Simulation summary

Within DFT-PBEsol, Rb2MgThSe4 (rubidium magnesium thorium selenide) (P2/m) is found to have a transverse sound velocity vt of the polycrystalline aggregate of 1.922 km/s and a Debye temperature derived from elastic moduli of 205.5 K.

Within DFT (r2SCAN), PdSe2 (palladium selenide) (Pa-3) (+2.25% biaxial strain in (001), no Poisson relaxation) is found to have an E(ε) − E(0) of 10.96 meV atom⁻¹ and an average in-plane stress (tensile positive) of 3.610 GPa.

pyrochlore Zr2Lu2O7 was studied in DFT (LDA), where its volume equals 12.3 Å^3/atom.

Al3AgAs2Te2 (P-4m2) (+1.6% biaxial strain in (100), no Poisson relaxation) was studied in DFT-PBEsol, where its E(ε) − E(0) equals 5.722 meV atom⁻¹ and its average in-plane stress (tensile positive) equals 2.112 GPa.

Within rev-vdW-DF2, Zn2Sn2S2TeSe (Pm) is found to have a formation enthalpy of -0.47 eV atom⁻¹.

Ga2Al3P4As (Imm2) (+2.4% biaxial strain in the (010) plane) was studied in DFT (LDA), where its E(ε) − E(0) equals 12.77 meV atom⁻¹ and its average in-plane stress (tensile positive) equals 4.139 GPa.

Within AM05, PbGeSi3 (R3m) (remark: doubtful: it includes the strain energy of another functional's geometry) is found to have a formation enthalpy of 0.25 eV atom⁻¹.

AuAlSe2O8 (C2/m) was studied in DFT-PBEsol, where its electron effective mass equals 0.73 m_e.

Within r2SCAN+rVV10, NbReSeTe3 (P3m1) is found to have a volume of 25.1 Å^3/atom.

TaNb2Cr2Mo intermetallic (Cmmm) was studied in DFT-PBEsol (remark: without LO-TO splitting), where its highest optical phonon frequency at Γ equals 262 cm^-1.

Within OFR2, Hf3Si2 (P4/mbm) is found to have a volume of 17.6 Å^3/atom.

Within hybrid DFT (HSE06), C3Ge2Si (P3m1) (remark: doubtful: it includes the strain energy of another functional's geometry) is found to have a formation enthalpy of 0.15 eV atom⁻¹.